Computed values

formula, symmetry, functional, result
Nb2CoSi3, "Cmmm, no. 65", PBEsol, volume 13.8 Å3/atom
LiO2Cl, "Cmcm, no. 63", B1WC, theoretical Eg^dir 4.759 eV